{"formula": "scandium indium gallium oxide (ScInGa2O6)", "sg": "R3, rhombohedral", "case": "-1.5% biaxial strain in the (0001) plane", "xc": "MACE-MPA-0 (machine-learned potential)", "strain energy [meV atom⁻¹]": 5.714, "mean biaxial stress (tension positive) [GPa]": -5.501}
{"formula": "intermetallic W3Re", "sg": "P2/m, monoclinic", "case": "-1% biaxial strain in the (001) plane", "xc": "DFT-r2SCAN", "mean density of states in a window of roughly ±0.2 eV centred on EF [states/eV per atom]": 0.643, "mean carrier speed at the Fermi energy [10⁵ m/s]": 6.542}
{"formula": "NbRe5", "sg": "Cmmm", "xc": "DFT (LDA)", "mean density of states in a window of roughly ±0.2 eV centred on EF [states/eV per atom]": 0.934}
{"formula": "B2 VRu", "xc": "DFT (LDA)", "mean density of states in a window of roughly ±0.2 eV centred on EF [states/eV per atom]": 1.539, "mean carrier speed at the Fermi energy [10⁵ m/s]": 3.152}